a-HfO2 with an OH site density of 6.7 sites/nm², reaction O-H* + HfCl4 → O-HfCl3* + HCl at a full inhibitor layer of methanesulfonic acid (bound by MeSO3H + OH* → CH3SO3* + H2O; 4.2 per nm²), less one molecule per cell,, 1.19 nm² supercell; optB88-vdW//r²SCAN+rVV10 (remark: not checked against measurements; one patch of a glass that a learned potential made; the reference layer relaxed to a lower form); TS energy relative to separated reactants -0.51 eV; ΔE‡ (from the adsorbed state) 0.70 eV; change in transition-state energy due to the inhibitor (inhibited − uninhibited, most favorable site on each) 0.98 eV; ΔEr for non-interacting reactants going to non-interacting products -0.54 eV